Simulation summary

crystal	space group	system	lab value	functional	remark	result
HfSi₂O₆	C222, No. 21	at 3 GPa	-	GGA-PBEsol	doubtful	length of lattice vector c 5.945 Å; ⟨d_NN⟩ (Hf site, 4-fold coordination) 1.917 Å
Y₂Sc₂AlN₅	R3m, No. 160	-	-	GGA-PBEsol	-	V/N 11.8 Å³ per atom
KScHf₂O₆	Amm2, No. 38	at 10 GPa	-	GGA-PBE	-	calculated electronic band gap 3.50 eV
MnB₂O₄	C2/c, No. 15	-	-	r2SCAN meta-GGA	-	net spin moment 0.00 Bohr magnetons per atom
ordered PtPdGe₀.₅Si₁.₅	Pm, No. 6	at 15 GPa	-	optB88-vdW	-	density of electronic states g(E) within roughly 0.2 eV on either side of the Fermi level 0.235 states/eV per atom
RuIr5	C2/m	-3.6% uniaxial strain along [001]	-	r2SCAN meta-GGA	-	calculated electronic band gap 0.00 eV
tetragonal BaTiO₃	P4mm, No. 99	+2.4% biaxial strain in the (110) plane	unstrained BaTiO3 (tetragonal, P4mm): smallest direct gap = 3.05 eV (single crystal, 298 K, from k^2 extrapolation, optical absorption edge)	GGA-PBEsol	-	calculated minimum direct band gap 2.213 eV
ordered Sn₀.₄Si₀.₆	Imm2, No. 44	-	-	DFT-LDA	-	V/N 25.0 Å³ per atom
IrCu₅	R3̄m, No. 166	-	-	GGA-PBEsol	-	V/N 12.9 Å³ per atom
delta′-LiAl₃	Pm3̄m, No. 221	-	-	r2SCAN meta-GGA	-	density of electronic states g(E) within roughly 0.2 eV on either side of the Fermi level 0.302 states/eV per atom; mean Fermi speed 12.24 10⁵ m/s
ordered TaTe₁.₅Se₀.₅	P3m1, No. 156	-	-	optB88-vdW	-	V/N 26.8 Å³ per atom
Cs₂RbLaCl₆	Fm3̄m, No. 225	-	-	PET-OMAD-S (machine-learned potential)	-	V/N 38.7 Å³ per atom